Computed values

Q: What does r²SCAN give for HgZnS2 [Cm, monoclinic]?
A: The shortest Hg–neighbor distance in the first coordination shell is 2.539 Å and the distance from Hg to its farthest first-shell neighbor is 2.574 Å.